Computed values

Mg2ZnO3 in P-3m1, +2% biaxial strain in the (0001) plane, other dimensions held / rSCAN / computed smallest direct gap 3.928 eV